First-principles data

According to HSEsol, the (11-20) face of CsLaTe<sub>2</sub> in R-3m, No. 166 (slab thickness = 9.4 Å) has an ionization energy of 4.74 eV.

At the hybrid DFT (HSE06) level, HfAu in Pmma, No. 51 (remark: doubtful: it relaxed to a cell whose proportions differ from the given one's by over 8%) shows a calculated bandgap energy of 0.00 eV.

At the SevenNet-0 (machine-learned potential) level, Hf<sub>2</sub>ScPdCu<sub>2</sub>Zn<sub>3</sub> in Amm2, No. 38 shows an average volume per atom of 16.6 Å³ per atom.

According to DFT (r2SCAN), RhPSe in P2<sub>1</sub>3, No. 198 has a median photon energy hν for optical transitions of 3.361 eV.